Simulation summary

Compound & Space group & System & Theory & Remark & Result \\
\hline
Cl interstitial defect in amorphous InGaZnO$_4$, cooling rate = 270 K/ps & - & at a site where it rests at charge -1 as a chloride ion, with Cl bonded to Zn at 2.39 Å, In at 2.53 Å, Ga at 2.57 Å, Fermi level at the conduction band minimum, against ½Cl2 & r2SCAN & a learned potential made the glass; not checked against measurements; one site in one model; includes a lasting rearrangement of the glass & ΔE$_f$ (charge -1) -1.19 eV \\
CaZrO$_3$ crystallized in a perovskite lattice & - & (001) epilayer with -1% biaxial strain, sp. gr. P21/m & HSE06 on r2SCAN+rVV10 geometries & not checked against measurements & theoretical E$_g$ 5.69 eV \\
tetragonal (P42/nmc) Hf$_{0.5}$Zr$_{0.5}$O$_2$ with uncompensated O vacancies on 3.12% of the O sites & - & stress-free, Hf$_{16}$Zr$_{16}$O$_{62}$ SQS supercell, one configuration & LDA & not checked against measurements & shortest lattice parameter of the pseudocubic cell 5.012 Å; intermediate-length cell edge in the pseudocubic setting 5.013 Å; longest pseudocubic lattice constant 5.098 Å \\
gas-phase dissociation MoOCl(OtBu)⁺ → MoCl(OtBu)⁺ + O & - & - & ωB97M-V//ωB97X-D3(BJ) & not checked against measurements & fragmentation energy at 0 K 5.80 eV \\
one F atom replacing one O atom in amorphous In-Ga oxide (In:Ga atomic ratio 1:2) & - & - & HSE06 & a learned potential made the glass; not checked against measurements; some sites trap no further electrons; some of its traps are shallow in r2SCAN, and may ionise in a larger cell & site-to-site standard deviation of the +1/-1 thermodynamic transition level 0.32 eV \\
bare Cu(111) surface & - & reaction Zr(NMe2)4 → Zr(NMe2)3* + NMe2* (Zr(NMe2)4 = tetrakis(dimethylamido)zirconium) at a full inhibitor layer of acetylacetone (enol) (bound by Hacac → C5H7O2* + ½ H2; 2.7 per nm²), less one molecule per cell,, supercell area 1.48 nm², p$_{gas}$ = 10 Pa & transition-state theory on optB88-vdW//r2SCAN+rVV10 & not checked against measurements; the inhibitors move aside, over an unknown barrier; with estimated vibrations & common logarithm of the forward reaction rate coefficient (per second, from the adsorbed state) at 250 °C 7.9 \\
amorphous Si$_2$N$_2$O with surface coverages of 1.7 nm⁻² for NH$_2$, 3.4 nm⁻² for OH and 3.4 nm⁻² for NH & - & reaction O-H* + HfCp(NMe2)3 → O-Hf(NMe2)3* + CpH (HfCp(NMe2)3 = (cyclopentadienyl)tris(dimethylamido)hafnium), supercell area 1.18 nm², p$_{gas}$ = 10 Pa & transition-state theory on ωB97M-V//r2SCAN+rVV10 & r2SCAN+rVV10 missed its lab check on sticking probabilities; its edge-sharing tetrahedra may be unusually reactive; one patch of a glass that a learned potential made; the slab has a lower form; with estimated vibrations & common logarithm of the net per-site reaction rate in s⁻¹ at 150 °C, competition from other reactions ignored -4.4; common logarithm of the net per-site reaction rate in s⁻¹ at 250 °C, competition from other reactions ignored -4.1; common logarithm of the net per-site reaction rate in s⁻¹ at 350 °C, competition from other reactions ignored -4.0; common logarithm of the net per-site reaction rate in s⁻¹ at 450 °C, competition from other reactions ignored -3.8 \\
a free-standing (110) film of 6 cation layers cut from tetragonal (P42/nmc) ZrO2 & - & indexed on a 3.6 × 3.6 × 5.2 Å cell, with 1 × (O replaced by 2 F) on each face per 26 Å² cell & r2SCAN+rVV10 & not checked against measurements; it may have no barrier to the lower form; only metastable & mean cation–F bond length for 2-coordinate F on the lower-vacuum-level side 2.15 Å; average Bader charge Q$_B$ of fluorine with 2 neighbouring cations at the face where the vacuum level is lower -0.76 e; mean cation–O bond length for 2-coordinate O on the lower-vacuum-level side 1.97 Å; average Bader charge Q$_B$ of oxygen with 2 neighbouring cations at the face where the vacuum level is lower -1.18 e; mean cation–O bond length for 3-coordinate O on the lower-vacuum-level side 2.18 Å; average Bader charge Q$_B$ of oxygen with 3 neighbouring cations at the face where the vacuum level is lower -1.37 e \\
HfI$_4$ on 1 ML fcc-site H preadsorbed on Co(0001) & - & molecularly adsorbed at 1.19 per nm² & rev-vdW-DF2 & not checked against measurements & E$_{ads}$ (negative for stable adsorption) -0.61 eV \\
Si in place of Hf at the 180° domain wall on (010) in polar orthorhombic (Pca21) Hf0.5Zr0.5O2 & - & with the tetragonal pattern kept and the polar layers in register, cations ordered in planes that alternate along c, at +1% biaxial strain across the polar axis, charge 0, defect at (0, 0, 0) of the non-polar parent's cell, one defect per 53 Å² of wall, wall moving with oxygen staying in its cation tetrahedron & r2SCAN on r2SCAN+rVV10 geometries & not checked against measurements & clean-wall barrier for an equal wall area 0.203 eV \\
the reaction CH2C(CH2)CH2O* + O* → CH2C(CH2)CHO* + OH* on Ru(10-11) & - & - & rev-vdW-DF2 & this method missed its lab check & activation barrier from reactants adsorbed at infinite separation 1.60 eV \\
orthorhombic La$_3$Pt$_4$Zn$_4$ & Immm, orthorhombic & r2SCAN-relaxed structure, a < b < c & PBEsol & - & a-axis ρ₀λ figure of merit in the constant-mean-free-path approximation 13.5 ×10⁻¹⁶ Ω m²; resistivity–mean free path product for transport along b, constant-λ approximation 18.4 ×10⁻¹⁶ Ω m²; (ρ₀λ)_c, constant mean free path 27.3 ×10⁻¹⁶ Ω m²; resistivity scaling figure of merit ρλ (constant-λ approximation, from orientation-averaged σ) 18.2 ×10⁻¹⁶ Ω m² \\